Calculated properties

Al₂Ru (I4/mmm), +1% equibiaxial strain in (001) by MACE-MPA-0 (machine-learned potential) -> softest optical mode frequency at q = 0 (negative if unstable) 223.2 1/cm
In3PAs2 (I-4m2) by PBE -> softest optical mode frequency at q = 0 (negative if unstable) 49.09 1/cm
ordered GaP₀.₂₅As₀.₇₅ (Pmm2), in the unit cell of Al₄PAs₃ by MACE-MPA-0 (machine-learned potential) -> softest optical mode frequency at q = 0 (negative if unstable) 73.74 1/cm
Ge5C3 (P-43m), +2% uniaxial strain along [001] by PBE -> softest optical mode frequency at q = 0 (negative if unstable) 135.7 1/cm
wurtzite BP (P63mc), +3% uniaxial strain along [11-20] by RPBE -> softest optical mode frequency at q = 0 (negative if unstable) 210.4 1/cm
ordered Mg₀.₅Zn₀.₅Se (P4̄m2) by PBEsol -> softest optical mode frequency at q = 0 (negative if unstable) 71.52 1/cm, average ε_∞ 5.935, n_avg (long-wavelength limit, mean over directions) 2.436
ordered Sc₀.₈₇₅In₀.₁₂₅N (Cmmm) by PET-OMAD-S (machine-learned potential) -> softest optical mode frequency at q = 0 (negative if unstable) 120.9 1/cm
WS2 (P63/mmc) by GFN1-xTB (tight binding) -> softest optical mode frequency at q = 0 (negative if unstable) 23.64 1/cm